Computed values

Sr3BN3 [P4/mmm], interstitial N | r2SCAN with HSE06 band edges | donor level (1+/0) above E<sub>v</sub>: 0.55 eV | donor level (1+/0) below E<sub>c</sub>: 0.77 eV | acceptor level (0/1-) above E<sub>v</sub>: 0.74 eV | acceptor level (0/1-) below E<sub>c</sub>: 0.58 eV
MgSO4 [Cmcm], V on Mg's site | HSE06 | double donor level (2+/1+) above E<sub>v</sub>: 0.39 eV | double donor level (2+/1+) below E<sub>c</sub>: 7.40 eV | donor level (1+/0) above E<sub>v</sub>: 3.03 eV | donor level (1+/0) below E<sub>c</sub>: 4.76 eV